DFT (PBEsol) predicts that Ti8Ge (space group I4/mmm, tetragonal) (uniaxial strain ∥ [110]: +1%) has a mean atomic volume of 16.2 Å³/atom.

MACE-MPA-0 (machine-learned potential) gives K3Na2AuO2Te (space group P-4m2, tetragonal) ((001) in-plane biaxial strain of -1%) a mean atomic volume of 27.1 Å³/atom.

DFT (PBEsol) gives NpFe2Si2 (space group I4/mmm, tetragonal) ((001) in-plane biaxial strain of +3%) a mean atomic volume of 14.7 Å³/atom.

SevenNet-l3i5 (machine-learned potential) gives TiNi5 (space group F-43m, cubic) a mean atomic volume of 11.7 Å³/atom.

r2SCAN meta-GGA predicts that TiIrCu4 (space group F-43m, cubic) ((001) in-plane biaxial strain of +1.2%) has a mean atomic volume of 12.6 Å³/atom.

PET-MAD-S 1.6 (machine-learned potential) gives PdAg (space group Fd-3m) a mean atomic volume of 16.0 Å³/atom.

HSE06 hybrid DFT predicts that NiPtAg12 (space group P-1, triclinic) has a mean atomic volume of 16.9 Å³/atom.

r2SCAN meta-GGA predicts that SrMg2Hg2 (space group I4/mmm) has a mean atomic volume of 26.3 Å³/atom.